r²SCAN gives a V₅Ge(110) slab (space group Cmmm, orthorhombic) (outermost layer half a plane of Ge, subsurface V) a moment within spheres of topmost atoms (V) of 1.38 μB. r²SCAN gives a PbPdCa(112̄0) slab (space group P6̄2m, hexagonal) (outermost layer Pd (out of 3 Pd), subsurface 2 Pb) a work function of 4.3 eV.